Compound, Theory, Remark, Result
Bi(0001) [R-3m] on FePt(101) [P4/mmm], r²SCAN+rVV10, -, ideal work of separation (W_sep) 1.54 J/m^2; minimum atom–atom distance between film and substrate 2.76 Å; interfacial contact potential -0.46 eV
Pt6Si5(001) [P21/m] on SrTa4O11(11-20) [P6322], r²SCAN+rVV10, this method failed a lab check: work of separation, ideal work of separation (W_sep) 1.40 J/m^2
Li-terminated LiAlO2(101) (γ-LiAlO2 structure) with an Ag(111) overlayer, r²SCAN+rVV10, this method failed a lab check: a work of adhesion's change between two substrates, separation work 0.54 J/m^2; work of adhesion (limited to the metal's work of cohesion) 0.54 J/m^2; wetting angle θ 125 °
P4/nmm ZrSiS(001) on P4/mmm TiAlN2(001) [rock salt (100)], r²SCAN+rVV10, -, ideal work of separation (W_sep) 1.34 J/m^2; minimum atom–atom distance between film and substrate 2.51 Å; interfacial contact potential 3.12 eV
YCo5(11-21) [P6/mmm] on W(100) [Im-3m], r²SCAN+rVV10, -, ideal work of separation (W_sep) 5.23 J/m^2; minimum atom–atom distance between film and substrate 2.34 Å; interfacial contact potential -0.42 eV
HfO2(111) [Fm-3m] on HfS2(0001) [P-3m1], r²SCAN+rVV10, -, ideal work of separation (W_sep) 0.45 J/m^2; minimum atom–atom distance between film and substrate 3.24 Å; dipole-induced potential shift at the interface 0.71 eV
P63/mmc Ti2AlN(0001) on P4/nmm SnO(001), r²SCAN+rVV10, this method failed a lab check: work of separation, ideal work of separation (W_sep) 1.79 J/m^2
Im-3m Fe(110) on F-43m NbFeSb(110), r²SCAN+rVV10, this method failed a lab check: work of separation, ideal work of separation (W_sep) 4.48 J/m^2
PdSe2(001) [Pbca] on AgGaS2(101) [I-42d], r²SCAN+rVV10, -, ideal work of separation (W_sep) 0.38 J/m^2; minimum atom–atom distance between film and substrate 2.76 Å; dipole-induced potential shift at the interface -0.33 eV
Bi(0001) on TiSi2(111) (C54 structure), r²SCAN+rVV10, -, separation work 0.68 J/m^2; work of adhesion (limited to the metal's work of cohesion) 0.62 J/m^2; interfacial distance 2.22 Å
ErMg(100) [Pm-3m] on PtP2(100) [Pa-3], r²SCAN+rVV10, this method failed a lab check: work of separation, ideal work of separation (W_sep) 3.49 J/m^2
Cu2CdGeTe4(001) [I-42m] on CaHCl(001) [P4/nmm], r²SCAN+rVV10, -, ideal work of separation (W_sep) 0.20 J/m^2; minimum atom–atom distance between film and substrate 2.86 Å; dipole-induced potential shift at the interface 0.38 eV
CaO2(001) [I4/mmm] on SiGe(110) [F-43m], r²SCAN+rVV10, -, ideal work of separation (W_sep) 4.16 J/m^2; minimum atom–atom distance between film and substrate 1.59 Å; dipole-induced potential shift at the interface -0.99 eV
HfGe2(021) [Cmcm] on AlGaAs2(112) [P-4m2] [zincblende (110)], r²SCAN+rVV10, this method failed a lab check: work of separation, ideal work of separation (W_sep) 0.85 J/m^2
ZrB12(100) [Fm-3m] on YSi2(10-11) [P6/mmm], r²SCAN+rVV10, -, ideal work of separation (W_sep) 2.63 J/m^2; minimum atom–atom distance between film and substrate 1.96 Å; interfacial contact potential 0.72 eV
Ia-3 Tm2O3(110) on F-43m ErNiSb(110), r²SCAN+rVV10, -, ideal work of separation (W_sep) 1.29 J/m^2; minimum atom–atom distance between film and substrate 2.10 Å; dipole-induced potential shift at the interface -1.66 eV
HfO2(111) [Fm-3m] on PbS(100) [Fm-3m], r²SCAN+rVV10, -, ideal work of separation (W_sep) 0.52 J/m^2; minimum atom–atom distance between film and substrate 2.60 Å; dipole-induced potential shift at the interface 0.78 eV
Si3N4(10−10) (β-silicon nitride structure) with a Pb(111) overlayer, r²SCAN+rVV10, this method failed its lab check, separation work 1.22 J/m^2; work of adhesion (limited to the metal's work of cohesion) 0.93 J/m^2; wetting angle θ 0 °
Ti9Se2(010) [Pbam] on Ir2P(111) [Fm-3m], r²SCAN+rVV10, -, ideal work of separation (W_sep) 3.23 J/m^2; minimum atom–atom distance between film and substrate 2.38 Å; interfacial contact potential -1.03 eV
InPS4(100) [I-4] on TiO2(100) [P42/mnm], r²SCAN+rVV10, -, ideal work of separation (W_sep) 0.38 J/m^2; minimum atom–atom distance between film and substrate 2.14 Å; dipole-induced potential shift at the interface -0.31 eV
Zn(0001) [P63/mmc] on LuNbO4(010) [C2/c], r²SCAN+rVV10, this method failed a lab check: work of separation, ideal work of separation (W_sep) 0.39 J/m^2
SrCN2(01-12) [R-3m] on LaAlO3(10-14) [R-3c], r²SCAN+rVV10, -, ideal work of separation (W_sep) 1.64 J/m^2; minimum atom–atom distance between film and substrate 2.07 Å; dipole-induced potential shift at the interface -1.78 eV
ZrSi2(021) [Cmcm] on Pb2O3(10-1) [P21/c], r²SCAN+rVV10, this method failed a lab check: work of separation, ideal work of separation (W_sep) 3.52 J/m^2
P63/mmc Ti2AlN(0001) on P63/m Si3N4(10-10), r²SCAN+rVV10, this method failed a lab check: work of separation, ideal work of separation (W_sep) 4.06 J/m^2